First-principles data

With r2SCAN meta-GGA, we obtain for the magnesium-lithium pair (Mg(Zn)–Li(i)) in zinc(II) oxide (ZnO) (charge +1, Cs symmetry, local vibrational mode: the 4th highest of 5, in a phonon gap) a modal KE fraction (O neighbour, 1.92 Å from defect Li) of 0.02 and a vibration angle of the defect's Mg atom with respect to the c-axis of 28 deg.

With r2SCAN meta-GGA, we obtain for the silicon-silicon pair (Si(C)–Si(C)) in 4H-carborundum (4H polytype, charge 0, Cs symmetry, local vibrational mode: the highest of 5, in a phonon gap) a fractional contribution of a nearby silicon atom to the kinetic energy of the mode (4th highest of 4 such contributions) of 0.03 and a vibration angle of the defect's Si atom with respect to the c-axis of 60 deg.

Calculations on the carbon-hydrogen pair (C(As)–H(i)) in aluminium arsenide (AlAs) (charge 0, C3v symmetry, local vibrational mode: the highest of 9, mainly a stretch of C-H) with r2SCAN meta-GGA yield a fraction of the mode's kinetic energy localized on the defect's H atom of 0.93, a fraction of the mode's kinetic energy localized on the defect's C atom of 0.07 and a tilt of the defect H atom's oscillation direction away from ⟨111⟩ of 0 deg.

With r2SCAN meta-GGA, we obtain for the silicon-vacancy pair (Si(La)–v(O)) in hexagonal lanthanum(III) oxide [P-3m1] (charge +1, at a 4-fold site of O, C1 but nearly Cs symmetry, local vibrational mode: the highest of 3) a fraction of the mode's kinetic energy localized on the defect's Si atom of 0.40, a fraction of the mode's kinetic energy on an O atom 1.71 Å from the defect's Si (larger fraction of 2 such atoms) of 0.30, a fraction of the mode's kinetic energy on an O atom 1.71 Å from the defect's Si (smaller fraction of 2 such atoms) of 0.25 and a vibration angle of the defect's Si atom with respect to the c-axis of 87 deg.

With r2SCAN meta-GGA, we obtain for the boron-yttrium pair (B(Al)–Y(Al)) in aluminium nitride (AlN) (charge +1, Cs symmetry, local vibrational mode: the highest of 2, mainly a stretch of N-B) a fraction of the mode's kinetic energy localized on the defect's B atom of 0.61, a modal KE fraction (N neighbour, 1.46 Å from defect B) of 0.33 and a vibration angle of the defect's B atom with respect to the c-axis of 10 deg.

Calculations on the aluminum-lithium pair (Al(Ge)–Li(i)) in germanium (Ge) (at the measured lattice, charge 0, C3v symmetry, local vibrational mode: the 2nd highest of 4, 2-fold degenerate) with r2SCAN meta-GGA yield a fraction of the mode's kinetic energy localized on the defect's Li atom of 0.72, a fraction of the mode's kinetic energy localized on the defect's Al atom of 0.08, a largest single-atom fractional contribution to the mode kinetic energy among the 3 Ge neighbors 2.55 Å away from the Li of the defect of 0.04, a mode KE fraction on one Ge at 2.55 Å from defect Li (2nd highest of 3 values) of 0.04 and a kinetic energy fraction of the mode localised on the 3rd largest contributor of the 3 Ge neighbours at 2.55 Å from the defect Li of 0.04.

Calculations on the tin-carbon pair (Sn(Si)–C(i)) in elemental silicon (Si) (charge -1, Cs symmetry, local vibrational mode: the 3rd highest of 4 found about its light atoms, mostly of atoms other than the defect's C) with r2SCAN meta-GGA (remark: the defect has a further local mode, which wasn't calculated; less sure, as it changed much in a smaller cell) yield a squared amplitude of the normalized mass-weighted eigenvector on a Si atom 1.76 Å from the defect C of 0.23, a mode kinetic energy fraction on the larger contributor of 2 nearby Si atoms of 0.14, a normalised kinetic energy distribution (KED) weight of the Si atom contributing less to the mode out of 2 nearby of 0.10, a higher of the kinetic energy distribution (KED) fractions for the 2 silicon atoms 1.79 Å from the defect's carbon of 0.04 and a mode KE fraction on one Si at 1.79 Å from defect C (lower of 2 values) of 0.04.

Calculations on P on N's site next to P on N's site in wurtzite GaN [P63mc] (charge +2, Cs symmetry, local vibrational mode: the 2nd highest of 4, in a phonon gap) with r2SCAN meta-GGA yield a fraction of the mode's kinetic energy on one P atom 2.33 Å from the defect P atom of 0.41, a fraction of the mode's kinetic energy localized on the defect's P atom of 0.38, a fraction of the mode's kinetic energy on a nearby Ga atom of 0.07, a squared amplitude of the normalized mass-weighted eigenvector on a Ga atom 2.25 Å from the defect P of 0.06, a squared amplitude of the normalized mass-weighted eigenvector on a Ga atom 2.26 Å from the defect P of 0.03 and a vibration angle of the defect's P atom with respect to the c-axis of 42 deg.

Calculations on the beryllium-magnesium pair (Be(In)–Mg(In)) in indium(III) phosphide (InP) (charge 0, Cs symmetry, local vibrational mode: the 6th highest of 11 found about its light atoms, mostly of atoms other than the defect's Be and Mg, in a phonon gap) with r2SCAN meta-GGA (remark: the defect has a further local mode, which wasn't calculated; further local modes may be missing) yield a squared amplitude of the normalized mass-weighted eigenvector on a P atom 2.21 Å from the defect Be of 0.31, a squared amplitude of the normalized mass-weighted eigenvector on a P atom 2.24 Å from the defect Be of 0.23, a higher of the kinetic energy distribution (KED) fractions for the 2 phosphorus atoms 2.19 Å from the defect's beryllium of 0.06 and a mode KE fraction on one P at 2.19 Å from defect Be (lower of 2 values) of 0.06.

With r2SCAN meta-GGA, we obtain for the boron-vacancy pair (B(Si)–v(O)) in zircon-type hafnium orthosilicate (charge 0, Cs symmetry, local vibrational mode: the 2nd highest of 2) (remark: may lie within the host's longitudinal optical band) a fraction of the mode's kinetic energy localized on the defect's B atom of 0.48, a fraction of the mode's kinetic energy on an O atom 1.40 Å from the defect's B (larger fraction of 2 such atoms) of 0.11, a fraction of the mode's kinetic energy on an O atom 1.40 Å from the defect's B (smaller fraction of 2 such atoms) of 0.11 and a vibration angle of the defect's B atom with respect to the c-axis of 90 deg.

With r2SCAN meta-GGA, we obtain for Ge on C's site next to interstitial H in C [Fd-3m] (charge +1, C1 symmetry, local vibrational mode: the 2nd highest of 2) a fraction of the mode's kinetic energy localized on the defect's H atom of 0.59, a squared amplitude of the normalized mass-weighted eigenvector on a C atom 1.12 Å from the defect H of 0.18, a squared amplitude of the normalized mass-weighted eigenvector on a C atom 1.15 Å from the defect H of 0.18 and a tilt of the defect H atom's oscillation direction away from ⟨111⟩ of 17 deg.

With r2SCAN meta-GGA, we obtain for the chlorine-hydrogen pair (Cl(O)–H(i)) in monoclinic zirconium oxide [P21/c] (charge -1, at a 3-fold site of O, C1 symmetry, local vibrational mode: the 2nd highest of 3) a fraction of the mode's kinetic energy localized on the defect's H atom of 0.96.

With r2SCAN meta-GGA, we obtain for the phosphorus-hydrogen pair (P(Si)–H(i)) in zircon-type ZrSiO4 (charge 0, Cs symmetry, local vibrational mode: the 5th highest of 5, in a phonon gap) a modal KE fraction (O neighbour, 1.63 Å from defect P) of 0.40, a modal KE fraction (O neighbour, 1.67 Å from defect P) of 0.26, a fraction of the mode's kinetic energy localized on the defect's P atom of 0.15, a fraction of the mode's kinetic energy on an O atom 1.61 Å from the defect's P (larger fraction of 2 such atoms) of 0.04 and a fraction of the mode's kinetic energy on an O atom 1.61 Å from the defect's P (smaller fraction of 2 such atoms) of 0.04.

With r2SCAN meta-GGA, we obtain for the carbon-vacancy pair (C(S)–v(S)) in 2H-tungsten disulphide [P63/mmc] (2H polytype, at the measured lattice, charge -1, Cs but nearly C3v symmetry, local vibrational mode: the highest of 3) a fraction of the mode's kinetic energy localized on the defect's C atom of 0.96 and a vibration angle of the defect's C atom with respect to the c-axis of 89 deg.

With r2SCAN meta-GGA, we obtain for the oxygen-oxygen pair (O(As)–O(As)) in gallium(III) arsenide (GaAs) (charge +2, C2v symmetry, local vibrational mode: the 2nd highest of 6, shared by the defect's O and O) a fractional contribution of one of the defect's two oxygen atoms to the kinetic energy of the mode of 0.46, a fractional contribution to the mode's kinetic energy from the defect's other oxygen atom of 0.45, a squared amplitude of the normalized mass-weighted eigenvector on a Ga atom 1.99 Å from the defect O of 0.04 and an angle between ⟨110⟩ and the displacement of one of the two O atoms in the defect of 7 deg.

With r2SCAN meta-GGA, we obtain for Ag on Zn's site next to interstitial H in zinc-blende ZnS [F-43m] (charge 0, C3v symmetry, local vibrational mode: the highest of 4, mainly a stretch of S-H) a fraction of the mode's kinetic energy localized on the defect's H atom of 0.97, a modal KE fraction (S neighbour, 1.37 Å from defect H) of 0.03 and a tilt of the defect H atom's oscillation direction away from ⟨111⟩ of 0 deg.

With r2SCAN meta-GGA, we obtain for the silicon-oxygen pair (Si(Hf)–O(i)) in ordered Hf0.5Zr0.5O2 [Pc] (polar orthorhombic phase, Hf and Zr in alternate (001) planes, charge -2, at a 3-fold site of O, C1 symmetry, local vibrational mode: the 2nd highest of 3 found about its light atoms, mainly a stretch of O-Si) (remark: may lie within the host's longitudinal optical band) a modal KE fraction (O neighbour, 1.67 Å from defect Si) of 0.31, a fraction of the mode's kinetic energy localized on the defect's Si atom of 0.28, a modal KE fraction (O neighbour, 1.69 Å from defect Si) of 0.08, a fraction of the mode's kinetic energy on a nearby O atom of 0.06 and a fraction of the mode's kinetic energy localized on the defect's O atom of 0.03.